Calculated properties

V3Mo4 (space group I4/mmm), +1.5% biaxial strain in the (110) plane by r2SCAN → strain normal to the (110) plane -1.598 %
trigonal Zr4SnS7Se3 (space group P3m1) by rev-vdW-DF2 → volume 23 Å³/atom
rhombohedral LaMoN2 (space group R-3m), at the lattice parameters of InMoN2 by PBEsol → mean distance to the nearest neighbour 2.271 Å, mean distance from the La site to its 12 nearest neighbours 2.821 Å
cubic CaLaAuZn (space group F-43m) by RPA@r2SCAN (remark: doubtful: it includes the strain energy of another functional's geometry) → formation energy -0.5 eV/atom
rhombohedral Sc4Co2NiZn (space group R-3m) by mBEEF → density of states within about 0.2 eV of the Fermi level 0.684 states/eV per atom
T′-La2CuO4 (space group I4/mmm), +1.2% shear strain between [100] and [001] by PET-MAD-S 1.6 (machine-learned potential) → energy relative to the unstrained cell 0.320 meV/atom, shear stress 0.561 GPa
MgLi2SiS4 (space group P1) by PBEsol → median energy of the optical transitions 6.570 eV, energy relative to the I-42m order 92.04 meV/atom
monoclinic PdTaNbTe6 (space group Cm) by rev-vdW-DF2 (remark: doubtful: it includes the strain energy of another functional's geometry) → formation energy -0.3 eV/atom
rhombohedral NbAl5 (space group R32) by LDA → density of states within about 0.2 eV of the Fermi level 0.240 states/eV per atom
trigonal ordered Al0.5In0.5SiTe3 (space group P312) by HSE03 → theoretical band gap 1.0 eV
foordite Nb2SnO6 by HSE06 → theoretical smallest direct gap 2.657 eV
orthorhombic ordered Mg0.5Hg0.5SiAs2 (space group Aem2) by r2SCAN → mean electron effective mass 0.12 m_e